First-principles data

r²SCAN+rVV10 predicts that the band of the antisymmetric deformation of CH3 bonded to N (12 modes per cell) at the reacting site after the step O-H* + Hf(NMe2)4 → O-Hf(NMe2)3* + HNMe2 on AlN(10-10) passivated with one OH group on every outermost Al and one H atom on every outermost N (A_cell = 0.9 nm²) (remark: not checked against measurements; noisy force constants; the product may have lower forms) has an infrared intensity per cell for polarization perpendicular to the surface of 11 km/mol. PBEsol ΔSCF on r²SCAN+rVV10 geometries predicts that a surface W atom (bonded to H and 10 W; level with the adsorbate-free surface's top heavy atom; one of 2 alike) beside the adsorbed product of the step SiH3(NiPr2) → SiH3* + NiPr2* on clean (110) surface of tungsten (adsorbed at a surface density of 0.88 × 10¹⁴ per cm²) (remark: its lab check passed, but had no case like this; the product may have lower forms) has a binding energy of the W 4f7/2 photoemission line (zero at the Fermi level, calibrated using one measured line) of 31.08 eV and a W 4f7/2 core-level shift with respect to the substrate line of -0.31 eV.